Computed values

## CdCu2Mg (I4/mmm), keeping the MgAgCu2 lattice
TPSS results
density of states N(E) averaged over approximately EF ± 0.2 eV: 0.290 states/eV per atom
Fermi velocity averaged over the Fermi surface: 10.83 10⁵ m/s

## Co2GeLa2Si (P4mm)
r²SCAN+rVV10 results
density of states N(E) averaged over approximately EF ± 0.2 eV: 0.618 states/eV per atom
spin polarization P close to the Fermi level: -4.29 %
largest single-site spin moment (m_max): 0.735 Bohr magnetons

## GaPt (P63/mmc), keeping the PtSn lattice
OFR2 results
density of states N(E) averaged over approximately EF ± 0.2 eV: 0.332 states/eV per atom
Fermi velocity averaged over the Fermi surface: 7.898 10⁵ m/s

## In2Ni (Fm-3m), +2% biaxial strain parallel to (001)
r²SCAN results
density of states N(E) averaged over approximately EF ± 0.2 eV: 0.440 states/eV per atom
Fermi velocity averaged over the Fermi surface: 9.791 10⁵ m/s
strain energy Es: 7.920 meV/atom
mean in-plane normal stress in the tension-positive convention: 3.123 GPa

## As2GaSb (R-3m)
HSE results
density of states N(E) averaged over approximately EF ± 0.2 eV: 0.318 states/eV per atom
Fermi velocity averaged over the Fermi surface: 12.54 10⁵ m/s
Hill shear modulus: 46.57 GPa
Young's modulus E in the Hill approximation: 116.6 GPa
elastic stiffness c11: 137.2 GPa
elastic stiffness c12: 43.65 GPa

## SiC (Cm), at 3 GPa
GGA-PBEsol results
density of states N(E) averaged over approximately EF ± 0.2 eV: 0.172 states/eV per atom

## Cu2MgSc (Fm-3m)
LDA results
density of states N(E) averaged over approximately EF ± 0.2 eV: 0.660 states/eV per atom
Fermi velocity averaged over the Fermi surface: 5.021 10⁵ m/s

## AlCa2Si (Cmcm), keeping the Ca2GaAl lattice
r²SCAN+D3(BJ)-ATM results
density of states N(E) averaged over approximately EF ± 0.2 eV: 0.508 states/eV per atom

## AgIn2Sn (Cm)
GGA-PBEsol results
remark: doubtful
density of states N(E) averaged over approximately EF ± 0.2 eV: 0.424 states/eV per atom

## CCu2Ti2 (R-3m)
HSE12s+SOC results
density of states N(E) averaged over approximately EF ± 0.2 eV: 0.425 states/eV per atom

## Ta4W5 (P-3m1)
optB88-vdW results
density of states N(E) averaged over approximately EF ± 0.2 eV: 0.634 states/eV per atom

## Al4N3As (R-3m)
r²SCAN results
density of states N(E) averaged over approximately EF ± 0.2 eV: 0.131 states/eV per atom

## AgAs2BaCu (I-4m2)
WC results
density of states N(E) averaged over approximately EF ± 0.2 eV: 0.413 states/eV per atom

## WPt2Ni (I-4m2)
r²SCAN results
density of states N(E) averaged over approximately EF ± 0.2 eV: 0.612 states/eV per atom
Fermi velocity averaged over the Fermi surface: 4.191 10⁵ m/s
intraband plasma frequency ωp (isotropic average): 4.841 eV
intraband plasma energy for polarisation parallel to the basal plane: 5.492 eV
Drude plasma energy ħω_p along the c axis: 3.159 eV
ρ × λ (directional average): 10.40 10⁻¹⁶ Ω m²

## FeGe2LaMn (I-4m2)
r²SCAN results
density of states N(E) averaged over approximately EF ± 0.2 eV: 0.573 states/eV per atom
spin polarization P close to the Fermi level: -44.15 %
largest single-site spin moment (m_max): 3.775 Bohr magnetons

## LaPtZn (P63/mmc)
HSE results
remark: doubtful
density of states N(E) averaged over approximately EF ± 0.2 eV: 0.636 states/eV per atom